Computed values

According to B2GP-PLYP-D3(BJ)//ωB97X-D3(BJ), dissociative electron attachment to gas-phase YHCl2 yielding Cl⁻ and YHCl (remark: not checked against measurements) has a reaction threshold energy from thermochemistry at 0 K of 1.82 eV.
According to transition-state theory on optB88-vdW//r²SCAN+rVV10, the reaction [C4H10O3P]H* + Ru(EtCp)2 → [C4H10O3P]Ru(EtCp)* + EtCpH (Ru(EtCp)2 = bis(ethylcyclopentadienyl)ruthenium) at a full inhibitor layer of butylphosphonic acid (bound by BuPO3H2 + OH* → PC4H10O3* + H2O; 4.5 per nm²), less one molecule per cell, on hydroxylated m-ZrO2(-111), bridging OH coverage 4.5 nm⁻² (1.33 nm² cell, gas at 10 Pa) (remark: not checked against measurements; the reference layer relaxed to a lower form; with estimated vibrations) has an Arrhenius activation energy of the gaseous product's desorption step, 250 °C of 1.21 eV and a log10[k_des(product) (s⁻¹)] at 250 °C of 4.6.
At the r²SCAN on r²SCAN+rVV10 geometries level, the adsorbed product of the step SiMe3(NMe2) → SiMe3* + NMe2* on clean (110) surface of GaAs (coverage 0.74 per nm²) (remark: the product may have lower forms) shows a vacuum level (VL) shift due to the adsorbate, referenced to the adsorbate-free surface of -0.48 eV.
At the r²SCAN+rVV10 level, a loss peak (mostly the O-H stretch of OH bonded to Si) in the infrared difference spectrum (after less before, reacting groups only, field normal to the surface, 20 cm-1 line width) of the step O-H* + Si(nPr)Cl3 → O-SiCl3* + C3H8 on α-cristobalite SiO2(101) surface with 4.9 single silanol groups per nm² (1.6 nm² cell) (remark: not checked against measurements; the product may have lower forms) shows a loss of infrared intensity per cell, expressed as that of a single line of equal height of 6.3 km/mol.
At the HSE06 level, Al-site Sn (Sn_Al) in wurtzite aluminum nitride shows a d_min(Sn–N), q = +1 of 2.01 Å, a displacement of Sn from the lattice site in charge state +1 of 0.01 Å, a d_min(Sn–N), q = -1 of 2.14 Å and a displacement of Sn from the lattice site in charge state -1 of 0.08 Å.
According to HSE06-D3(BJ)//r²SCAN+rVV10 with a CCSD(T) cluster correction, the reaction Si2H6(g) → SiH3* + SiH3* (dissociative adsorption) at two bonded surface atoms (bare Si and bare Si) on otherwise H-terminated Si(110) (1.25 nm² cell) (remark: r2SCAN+rVV10 missed its lab check on barriers) has an E_a from the adsorbed state of 0.57 eV, an energy of the transition state above the separated reactants of 0.11 eV, a reverse activation energy of 2.78 eV and an overall energy barrier (largest rise from any state to a later one) of 0.57 eV.
According to rev-vdW-DF2, SiF2CH3(ads) on the mixed Ni–Si termination of NiSi(010) (unit cell edges b < a < c) (remark: this method missed its lab check) has an energy of formation from CH4(g), SiH4(g), HF(g) and H2(g) of -3.12 eV.
At the optB88-vdW//r²SCAN+rVV10 level, the reaction [C5H14NSi]* + HfCpCl3 → Cl* + [C5H14NSi]Hf(C5H5)Cl2* (HfCpCl3 = trichloro(cyclopentadienyl)hafnium) at a full inhibitor layer of (dimethylamino)trimethylsilane (bound by SiMe3(NMe2) → SiC5H14N* + ½ H2; 1.9 per nm²) on clean (0001) surface of ruthenium (1.57 nm² cell) (remark: not checked against measurements) shows a reaction energy from the separated reactants to the adsorbed products of -0.11 eV.
At the ωB97X-D3(BJ) level, gaseous PtF3⁺ (triplet, cation of: platinum trifluoride) (remark: a ground state's spin is unsure) shows a vibrational zero-point energy of 0.178 eV.
According to rev-vdW-DF2//r²SCAN+rVV10, the reaction Ni(SMe2)* + 2 Cl* → Ni vacancy + NiCl2(SMe2)(g) at a top Ni atom (originally bonded to 5 Cl) on NiCl2(10-14) surface (1.44 nm² cell) (remark: not checked against measurements) has an energy to desorb the etch product of 2.82 eV.
At the B2GP-PLYP-D3(BJ)//ωB97X-D3(BJ) level, the dissociation of PdCl2 into PdCl and Cl in the gas phase (remark: not checked against measurements) shows an energy required to break the bond at T = 0 K of 2.11 eV.
At the r2SCAN level, wurtzite-structure GaN containing 12.5 at.% strontium and 12.5 at.% tin relative to total cations (stress-free, one quasi-random Ga36Sr6Sn6N48 cell) (remark: the same calculation in r2SCAN+rVV10 missed its lab check; the gap is narrow, which makes responses unsure) shows an optical dielectric constant normal to the c-axis of 6.14 and an electronic dielectric constant along [0001] of 6.28.
According to r2SCAN, a Ga atom (bonded to 6 O; 3.88 Å from the defect) at an O vacancy (charge +2; the missing O was bonded to 2 Ga and 1 Zn; nearest metals Zn at 2.0 Å, Ga at 2.2 Å, Ga at 2.3 Å, Ga at 2.5 Å and Ga at 3.3 Å) in amorphous In-Ga-Zn oxide (In:Ga:Zn = 2:1:1) (remark: not checked against measurements; a learned potential made the glass; without the cell's charged background, about 0.2 eV higher per unit of positive charge; with the core hole its sign may differ) has a ΔE_B(Ga 1s, initial state) with respect to the pristine-film Ga average of 0.18 eV and a ΔE_B(Ga 1s, initial state) with respect to the same site in the defect-free cell of 0.11 eV.
At the RPBE//r²SCAN+rVV10 level, the reaction In* + 3 F* + H(Me2amd)(g) → In vacancy + InF2(Me2amd)(g) + HF(g) (Me2amd = N,N'-dimethylacetamidinate) at a top In atom (originally bonded to 6 F) on InF3(01-12) surface (1.17 nm² cell) (remark: r2SCAN+rVV10 missed its lab check on which materials etch) shows a net reaction energy per atom removed of 2.82 eV.
At the harmonic transition-state theory on RPBE//rev-vdW-DF2 level, the elementary step CH2C(CH)O* + O* → CH2C(C)O* + OH* on Rh(111) shows a log10 of the forward rate constant in s⁻¹ at 200 °C, per site at unit coverages of 0.0, a log10 of the forward rate constant in s⁻¹ at 300 °C, per site at unit coverages of 2.3, a log10 of the forward rate constant in s⁻¹ at 400 °C, per site at unit coverages of 3.9 and a base-10 logarithm of the per-site reverse rate constant in s⁻¹ at 300 °C and unit coverages of 4.3.
At the HSE06-D3(BJ)//r²SCAN+rVV10 level, the etch step *TiF2 + *O + HF(g) + HF(g) → *TiF2-F + *O-H + HF(g) (HF splitting its H-F bond over TiF2 and O, with a second HF as the proton's relay) on fluorinated anatase TiO2(101), with 5.2 terminal F and 5.2 bridging F per nm² (1.16 nm² cell) shows a slab LUMO energy vs. vacuum after reaction, with any gas-phase product removed of -6.45 eV.